r²SCAN predicts that Pt on Ru's site at the coherent twin boundary on (111) in Ru (space group Fm-3m) (remark: this method missed its lab check; the reference site may not be converged) has a change in fault energy per 1% of sites, estimated for a dilute random solid solution of 12.8 mJ/m².